DFT results

crystal	space group	system	theory	remark	result
ordered Mg<sub>2.5</sub>Zn<sub>0.5</sub>N<sub>2</sub>	Pmmn, #59	-	DD-RSH-CAM	-	calculated largest E<sub>g</sub> near the Fermi energy 2.530 eV; calculated occupied-unoccupied gap 2.530 eV
S<sub>10</sub>Sn<sub>2</sub>Ti<sub>2</sub>Zr	P3m1, #156	neutral interstitial O atom, 45-atom cell, chemical potentials of the pure elements	HSE06+D3(BJ)	doubtful: it includes the strain energy of another functional's geometry	defect formation enthalpy ΔH<sub>f</sub> -0.87 eV
HfPt<sub>2</sub>S<sub>3</sub>Se<sub>3</sub>	P3m1, #156	Te substitutional on Se (site 2 of 3), on 1 of 12 sublattice sites	r2SCAN+D3(BJ)	-	cell length a 3.649 Å; cell length c 16.52 Å; average bond length at the dopant site (3 nearest neighbors) 2.856 Å; relative change in mean atomic volume 0.844 %
(110) Mo<sub>3</sub>NbW surface	I4mm, #107	4.5 Å thick film	r2SCAN meta-GGA	-	γ<sub>surf</sub> 2.95 J/m²
BeAg2I4	I-42m	(101) surface, 5.6 Å film	SCAN+rVV10	doubtful: it includes the strain energy of another functional's geometry	γ<sub>surf</sub> 0.15 J/m²
tetragonal Co1 Na3 O2	P42/mnm	(1 0 0) facet, film 9.3 angstroms in thickness	HISS	doubtful: it includes the strain energy of another functional's geometry	γ<sub>surf</sub> 0.55 J/m²
Hf4CN3	P-3m1	-	PET-MAD-S 1.6 (machine-learned potential)	-	enthalpy of formation -1.67 eV/atom
(11-20) N<sub>2</sub>W surface	P6<sub>4</sub>22, #181	12.6 Å thick film	r2SCAN meta-GGA	-	mean nearest-neighbour (NN) spacing 1.800 Å; vertical distance between the film's topmost and bottommost nuclei 11.71 Å; shortest interatomic distance d<sub>min</sub> 1.721 Å
Ga<sub>3</sub>La<sub>2</sub>N<sub>6</sub>Y	C2, #5	-	DFT (PBEsol)	-	volume 14.5 A^3/atom
(110) Nb<sub>2</sub>VW surface	Fm-3m, #225	4.5 Å thick film	HSE12s+SOC	-	work function 4.44 eV
(110) In<sub>3</sub>PdSc<sub>4</sub> surface	P4/mmm, #123	4.6 Å thick film	HSE06 hybrid DFT	-	electronic density of states near the Fermi level (within about 0.2 eV) 0.649 states/eV per atom
BeCu2I4	I-42m	-	B3LYP	-	calculated largest E<sub>g</sub> near the Fermi energy 4.059 eV; calculated occupied-unoccupied gap 4.059 eV